Simulation summary

We ran HSE06 on S on N's site next to a vacancy of Al in wurtzite AlN (space group P63mc) (charge -1, spin 1/2, about C1 symmetry, nucleus: Al with 4 N at 1.87 to 1.90 Å, 1.87 Å from the atom with the most spin) (remark: the isotropic part lacks core polarization) and found that its ²⁷Al isotropic hyperfine coupling constant is -29.3 MHz and its ²⁷Al anisotropic hyperfine constant b (A∥ = a + 2b) is 1.32 MHz.
When Al on Zr's site next to a vacancy of O in HfZrO4 (space group Pc) (polar orthorhombic phase, Hf and Zr in alternate (001) planes, charge 0, spin 1/2, on the O site with 2 Hf and 2 Zr at a mean 2.19 Å, about C1 symmetry, nucleus: Al with 6 O at 1.90 to 2.14 Å, part of the defect, 3.8 Å from the atom with the most spin) is calculated with DD-PBE0 on HSE06 geometries (remark: the isotropic part lacks core polarization), the ²⁷Al isotropic hyperfine coupling constant is 0.01 MHz and the ²⁷Al anisotropic hyperfine constant b (A∥ = a + 2b) is 0.37 MHz.
When the gallium-copper pair (Ga_Al–Cu_i) in sapphire (aluminium oxide) (charge +3, spin 1, about C1 symmetry, nucleus: Al with 6 O at 1.80 to 1.99 Å and 1 Cu at 2.28 Å, 2.28 Å from the atom with the most spin) is calculated with r2SCAN on HSE06 geometries (remark: the isotropic part lacks core polarization), the ²⁷Al isotropic hyperfine coupling constant is -4.80 MHz and the ²⁷Al anisotropic hyperfine constant b (A∥ = a + 2b) is 0.66 MHz.